A Sn-vacancy complex in diamond cubic Si (space group Fd-3m, cubic) (net spin 2 μB at charge 0 and 1 μB at charge -1) was studied in HSE06 (remark: it has rearranged away from the named sites; the spin is unsure; such values missed their lab check), where its emission bandwidth at 0 K for electron capture by a center of charge 0 equals 0.08 eV and its 0 K emission peak width (FWHM) for capture of a VBM hole by the -1 charge state equals 0.08 eV.
Within DD-r2SCAN, an interstitial B atom in 4H-SiC (net spin 0 μB at charge +3 and 1 μB at charge +2, in a metastable form at charge +3) (remark: such values missed their lab check) is found to have an emission bandwidth at 0 K for electron capture by a center of charge +3 of 0.45 eV.
Within DD-r2SCAN, S on Si's site in zinc-blende SiGe (space group F-43m) (an ordered alloy, net spin 1 μB at charge +1 and 0 μB at charge 0) (remark: such values missed their lab check) is found to have an emission bandwidth at 0 K for electron capture by a center of charge +1 of 0.06 eV and a 0 K emission peak width (FWHM) for capture of a VBM hole by the 0 charge state of 0.06 eV.
Within DD-r2SCAN, a Te-for-O substitution in beta-Ga2O3 (on the O site with 3 Ga neighbours at a mean 1.91 Å, net spin 1 μB at charge +3 and 0 μB at charge +2) (remark: one charge is never the lowest (negative U); the host also self-traps holes; such values missed their lab check) is found to have a 0 K emission peak width (FWHM) for capture of a VBM hole by the +2 charge state of 0.46 eV.
Within HISS, a Hg-for-Si substitution in beta-Si3N4 (net spin 1 μB at charge -3 and 0 μB at charge -4) (remark: it has rearranged away from the named sites; one charge is never the lowest (negative U); an unsure charge correction; such values missed their lab check) is found to have a 0 K emission peak width (FWHM) for capture of a VBM hole by the -4 charge state of 0.47 eV.
Within DD-r2SCAN, Hf on In's site next to a vacancy of O in InGaZnO4 (space group P2/m) (with its cations ordered, on the In site with 6 O neighbours at a mean 2.19 Å and the O site with 1 Ga + 3 In neighbours at a mean 2.15 Å, net spin 1 μB at charge +2 and 0 μB at charge +1, in a metastable form at charge +1) (remark: one charge is never the lowest (negative U); the pair isn't bound at some charges; such values missed their lab check) is found to have a 0 K emission peak width (FWHM) for capture of a VBM hole by the +1 charge state of 0.46 eV.
A P-for-O substitution in α-quartz SiO2 (space group P3_221, trigonal) (net spin 1 μB at charge +4 and 0 μB at charge +3, in a metastable form at charge +3) was studied in r2SCAN (remark: it has rearranged away from the named sites; one charge is never the lowest (negative U); a lower electronic state was found; an unsure charge correction; such values missed their lab check), where its emission bandwidth at 0 K for electron capture by a center of charge +4 equals 0.58 eV and its 0 K emission peak width (FWHM) for capture of a VBM hole by the +3 charge state equals 0.60 eV.
Within DD-r2SCAN, interstitial Co in monoclinic HfO2 (space group P21/c) (net spin 1 μB at charge 0 and 0 μB at charge -1) (remark: the host also self-traps holes; such values missed their lab check) is found to have a 0 K emission peak width (FWHM) for capture of a VBM hole by the -1 charge state of 0.47 eV.
Within r2SCAN, a vacancy of Ga in wurtzite GaN (space group P63mc) (net spin 1 μB at charge -2 and 0 μB at charge -3) (remark: such values missed their lab check) is found to have a 0 K emission peak width (FWHM) for capture of a VBM hole by the -3 charge state of 0.29 eV.
Within HISS, a Te-for-O substitution in baddeleyite (ZrO2) (on the O site with 4 Zr neighbours at a mean 2.21 Å, net spin 1 μB at charge +3 and 0 μB at charge +2, in a metastable form at charge +2) (remark: it has rearranged away from the named sites; one charge is never the lowest (negative U); the host also self-traps holes; such values missed their lab check) is found to have a 0 K emission peak width (FWHM) for capture of a VBM hole by the +2 charge state of 0.50 eV.
A Pt-for-Ga substitution in CuAu-I ordered InGaAs2 (space group P-4m2, tetragonal) (net spin 1 μB at charge 0 and 0 μB at charge -1) was studied in HSE06 (remark: such values missed their lab check), where its 0 K emission peak width (FWHM) for capture of a VBM hole by the -1 charge state equals 0.10 eV.
Within HSE06, an Al monovacancy in α-Al2O3 (net spin 3 μB at charge 0 and 2 μB at charge -1) (remark: the spin is unsure; such values missed their lab check) is found to have an emission bandwidth at 0 K for electron capture by a center of charge 0 of 0.55 eV.
Interstitial Zn in diamond-cubic Ge (space group Fd-3m) (net spin 1 μB at charge +1 and 0 μB at charge 0) was studied in r2SCAN (remark: such values missed their lab check), where its emission bandwidth at 0 K for electron capture by a center of charge +1 equals 0.03 eV and its 0 K emission peak width (FWHM) for capture of a VBM hole by the 0 charge state equals 0.03 eV.
Within DD-r2SCAN, an Au-for-In substitution in zinc-blende InP (space group F-43m, cubic) (net spin 2 μB at charge 0 and 1 μB at charge -1) (remark: the spin is unsure; such values missed their lab check) is found to have an emission bandwidth at 0 K for electron capture by a center of charge 0 of 0.11 eV and a 0 K emission peak width (FWHM) for capture of a VBM hole by the -1 charge state of 0.11 eV.
A Zr monovacancy in HfZrO4 (space group Pc, monoclinic) (net spin 1 μB at charge -1 and 0 μB at charge -2) was studied in DD-r2SCAN (remark: such values missed their lab check), where its emission bandwidth at 0 K for electron capture by a center of charge -1 equals 0.63 eV.
A Ru-for-Al substitution in w-AlN (net spin 1 μB at charge 0 and 2 μB at charge -1) was studied in r2SCAN (remark: the spin is unsure; such values missed their lab check), where its emission bandwidth at 0 K for electron capture by a center of charge 0 equals 0.55 eV and its 0 K emission peak width (FWHM) for capture of a VBM hole by the -1 charge state equals 0.53 eV.